Simulation summary

[r2SCAN+rVV10 + harmonic transition-state theory on rescaled rev-vdW-DF2 geometries and vibrations] inward diffusion of O at the Al-terminated Al3Ta(110) surface, the most weakly bound atom of an adsorbed layer of 10.0 O atoms/nm² (7 per cell), with the others left on the surface, from its most stable site up to 2.15 Å deep to that 2.15 to 5 Å deep (remark: not checked against measurements; metastable, as a structure with another adatom moved lies over 1 eV lower): log10 k (k in s⁻¹) at 200 °C = -11.7, log10 k (k in s⁻¹) at 300 °C = -7.4, log10 k (k in s⁻¹) at 400 °C = -4.4
[B2GP-PLYP-D3(BJ)//ωB97X-D3(BJ)] gas-phase dissociation GaMe(NEt2) → GaMe + NEt2 (remark: not checked against measurements): bond strength (BDE, 0 K) = 1.61 eV
[ωB97X-D3(BJ)] gaseous TiCl4, name: titanium tetrachloride: Hirshfeld charge on Ti = 0.42 e, Hirshfeld charge on each Cl atom = -0.10 e
[transition-state theory on ωB97M-V//r2SCAN+rVV10] α-cristobalite SiO2(101) with single silanols (one OH per surface Si) at 4.9 per nm², reaction O-HfCl3* + H2O2 → O-HfCl2(OOH)* + HCl (co-reactant's ligand exchange; following O-H* + HfCl4 → O-HfCl3* + HCl; the grafted Hf is bonded to one O and one OH of the surface), 1.63 nm² cell (remark: r2SCAN+rVV10 missed its lab check on barriers; the products lie above the transition state): base-10 logarithm of the per-site rate (s⁻¹, per free site) of barrier crossing from the gas at 1 Torr and 200 °C = -0.9, base-10 logarithm of the per-site rate (s⁻¹, per free site) of barrier crossing from the gas at 1 Torr and 300 °C = -0.8, base-10 logarithm of the per-site rate (s⁻¹, per free site) of barrier crossing from the gas at 1 Torr and 400 °C = -0.6, log10 k (s⁻¹) for barrier crossing from the adsorbed state, 100 °C = -1.7, log10 k (s⁻¹) for barrier crossing from the adsorbed state, 200 °C = 1.1, log10 k (s⁻¹) for barrier crossing from the adsorbed state, 300 °C = 2.9